Simulation summary

r²SCAN run on Sc3Na2RbS6 (Cm) (remark: doubtful) finished: hole conductivity effective mass (directional harmonic mean) = 0.591 mₑ
optB86b-vdW run on ZnMg3Se4 (R-3m) finished: hole conductivity effective mass (directional harmonic mean) = 0.596 mₑ
HSE run on K4Ga3BC4 (Imm2) finished: hole conductivity effective mass (directional harmonic mean) = 0.354 mₑ
rVV10 run on Sn3TiS3Se5 (P3m1) (remark: doubtful: the gap is so narrow that the bands may be inverted) finished: hole conductivity effective mass (directional harmonic mean) = 0.881 mₑ
r2SCAN+rVV10 run on Cd2SnGeBr8 (P-1) (remark: doubtful) finished: hole conductivity effective mass (directional harmonic mean) = 1.169 mₑ
r2SCAN-L run on Ga4PAs2Sb (P-4m2) finished: hole conductivity effective mass (directional harmonic mean) = 0.105 mₑ
GGA-PBEsol run on InGa5P5As (P3m1) finished: hole conductivity effective mass (directional harmonic mean) = 0.219 mₑ, isotropic shear modulus μ (Hill approximation) = 46.29 GPa, VRH-averaged elastic modulus E = 115.9 GPa, C11 = 146.5 GPa, C12 = 46.38 GPa
r²SCAN run on ZrRb2ClBr5 (I4mm) (remark: doubtful) finished: hole conductivity effective mass (directional harmonic mean) = 1.172 mₑ
TM run on Y4Te3Se4 (C2/m) (remark: doubtful) finished: hole conductivity effective mass (directional harmonic mean) = 0.368 mₑ
GGA-PBEsol run on CaBaOTe (P6_3mc) finished: hole conductivity effective mass (directional harmonic mean) = 0.839 mₑ, isotropic shear modulus μ (Hill approximation) = 15.62 GPa, VRH-averaged elastic modulus E = 41.51 GPa, C11 = 55.02 GPa, C12 = 31.65 GPa
GGA-PBEsol run on MgSiPSb (I212121) finished: hole conductivity effective mass (directional harmonic mean) = 0.231 mₑ, isotropic shear modulus μ (Hill approximation) = 23.98 GPa, VRH-averaged elastic modulus E = 62.96 GPa, Poisson's ratio (Hill) = 0.313, polycrystalline longitudinal sound velocity = 5.061 km s⁻¹
r²SCAN run on SrCs2Cl4 (I4/mmm) finished: hole conductivity effective mass (directional harmonic mean) = 3.374 mₑ
r2SCAN-L run on Zn3HgMg2Te6 (P3m1) finished: hole conductivity effective mass (directional harmonic mean) = 0.286 mₑ
MS1 run on Al2In2PSbAs2 (Pm) finished: hole conductivity effective mass (directional harmonic mean) = 0.170 mₑ, formation energy referenced to the Pmm2 phases of In2Al2PAs3 and In2Al2PSb3 = 18.50 meV atom⁻¹
r2SCAN+SOC run on Cs2PbI4 (C2/m) finished: hole conductivity effective mass (directional harmonic mean) = 1.536 mₑ
r2SCAN+D3(BJ) run on Zn3Cd2S3Se2 (R3m) finished: hole conductivity effective mass (directional harmonic mean) = 0.436 mₑ
DFT-LDA run on ZnMgHgS3 (Cm) finished: hole conductivity effective mass (directional harmonic mean) = 0.308 mₑ
GGA-PBEsol run on half-Heusler RuZrTe finished: hole conductivity effective mass (directional harmonic mean) = 0.727 mₑ, isotropic shear modulus μ (Hill approximation) = 67.19 GPa, VRH-averaged elastic modulus E = 176.3 GPa, C11 = 251.2 GPa, C12 = 109.3 GPa
r²SCAN run on Zn3CdSe3Te (R3m) finished: hole conductivity effective mass (directional harmonic mean) = 0.275 mₑ
r²SCAN run on caesium dichlorobromide (R-3m) finished: hole conductivity effective mass (directional harmonic mean) = 2.306 mₑ, isotropic shear modulus μ (Hill approximation) = 6.69 GPa, VRH-averaged elastic modulus E = 17.10 GPa, C11 = 23.01 GPa, C12 = 9.11 GPa
r2SCAN+D3(BJ)-ATM run on TaCa2NaO5 (Immm) finished: hole conductivity effective mass (directional harmonic mean) = 1.968 mₑ
PBEsol+D3 run on ZnIn2S2Se2 (P1) finished: hole conductivity effective mass (directional harmonic mean) = 0.271 mₑ
r2SCAN+D3(BJ) run on LuHBr2 (P6_3/mmc) finished: hole conductivity effective mass (directional harmonic mean) = 1.325 mₑ, isotropic shear modulus μ (Hill approximation) = 18.79 GPa, VRH-averaged elastic modulus E = 46.81 GPa, C11 = 110.2 GPa, C12 = 27.14 GPa
r²SCAN run on Al2AsSb (P3m1) finished: hole conductivity effective mass (directional harmonic mean) = 0.262 mₑ
r²SCAN run on scandium orthotantalate (I4_1/a) finished: hole conductivity effective mass (directional harmonic mean) = 1.768 mₑ
GGA-PBEsol run on LiIrAs2O6 (R3) (remark: doubtful: two programs disagree under PBEsol) finished: hole conductivity effective mass (directional harmonic mean) = 2.057 mₑ
optPBE-vdW run on palladium(IV) oxide (R-3m) (remark: doubtful) finished: hole conductivity effective mass (directional harmonic mean) = 3.581 mₑ
r²SCAN run on RbClF6 (R-3m) finished: hole conductivity effective mass (directional harmonic mean) = 4.686 mₑ
GGA-PBEsol run on Sr4AsBiO (I4mm) (remark: doubtful) finished: hole conductivity effective mass (directional harmonic mean) = 0.256 mₑ
MS1 run on IrCsS2 (P-3m1) finished: hole conductivity effective mass (directional harmonic mean) = 0.959 mₑ
GGA-PBEsol run on B4P2AsSb (Amm2) finished: hole conductivity effective mass (directional harmonic mean) = 0.254 mₑ, isotropic shear modulus μ (Hill approximation) = 125.2 GPa, VRH-averaged elastic modulus E = 290.0 GPa, Poisson's ratio (Hill) = 0.158, Vickers hardness H_V from an empirical formula = 18.91 GPa
r²SCAN run on ZnBeS2 (P-4m2) finished: hole conductivity effective mass (directional harmonic mean) = 0.463 mₑ